- the reaction Ir(C2H4)2(acac)(g) + 7/2 O2(g) → Ir(s) + 9 CO(g) + 15/2 H2(g), acac: acetylacetonate: RPBE//rev-vdW-DF2 (remark: this method missed its lab check, putting depositions too far uphill) electronic reaction energy -3.73 eV, reaction free energy with each gas at 1 bar (200 °C) -13.64 eV, reaction free energy with each gas at 1 bar (300 °C) -15.32 eV, reaction free energy with each gas at 1 bar (400 °C) -17.00 eV
- reaction 2 NiCp(NO)(g) + 5/2 [AlH(CH3)2]2(g) → Ni2Al3(s) + 2 AlCp(g) + 2 CO(g) + 3/2 H2(g) + N2(g) + 8 CH4(g): r2SCAN+rVV10//rev-vdW-DF2 (remark: this method missed its lab check, putting depositions too far uphill) electronic reaction energy -5.74 eV, reaction free energy with each gas at 1 bar (200 °C) -11.42 eV, reaction free energy with each gas at 1 bar (300 °C) -12.55 eV, reaction free energy with each gas at 1 bar (400 °C) -13.66 eV
- reaction of NiCl2(g) with 1/4 Si2H6(g) to give Ni(s), 1/2 SiCl4(g) and 3/4 H2(g): RPBE//rev-vdW-DF2 (remark: this method missed its lab check, putting depositions too far uphill) electronic reaction energy -2.36 eV, reaction free energy with each gas at 1 bar (200 °C) -2.08 eV, reaction free energy with each gas at 1 bar (300 °C) -2.02 eV, reaction free energy with each gas at 1 bar (400 °C) -1.96 eV
- the reaction W(C6H6)2(g) + 6 H2O(g) → W(s) + C6H6(g) + 6 CO(g) + 9 H2(g): rev-vdW-DF2 (remark: this method missed its lab check, putting depositions too far uphill) electronic reaction energy 7.65 eV, reaction free energy with each gas at 1 bar (200 °C) -0.08 eV, reaction free energy with each gas at 1 bar (300 °C) -1.29 eV, reaction free energy with each gas at 1 bar (400 °C) -2.52 eV
- reaction Co(iPr-amd)2(g) + 2 Al(CH3)3(g) → Co(s) + 2 Al(iPr-amd)(CH3)2(g) + 1/2 CH3CH2CH3(g) + 1/2 CH4(g), iPr-amd: N,N'-diisopropylacetamidinate: r2SCAN+rVV10//rev-vdW-DF2 (remark: this method missed its lab check, putting depositions too far uphill) electronic reaction energy -4.88 eV, reaction free energy with each gas at 1 bar (200 °C) -4.50 eV, reaction free energy with each gas at 1 bar (300 °C) -4.45 eV, reaction free energy with each gas at 1 bar (400 °C) -4.39 eV